W(CO)6 on clean Cu(100) (coverage 0.99 per nm², intact) was studied in r²SCAN+rVV10 (remark: at best metastable, as a reacted form is lower in r2SCAN+rVV10), where its min. nonbonded d(O···Cu), O in adsorbate, Cu in surface equals 2.92 angstrom.